First-principles data

Calculations on a Br atom (bonded to Br, and to Ir of the surface) of intact adsorbed Br2 on p(2×2)-O/Ir(111) (0.25 ML, fcc hollow) (areal coverage of 0.98 per square nanometer) with r2SCAN+rVV10 (remark: at best metastable, as a reacted form is lower) yield a Br–Br bond length of 2.49 Å, a Br–Ir bond length to the surface of 2.45 Å and a z coordinate relative to the highest non-hydrogen atom of the slab without adsorbate of 1.1 Å.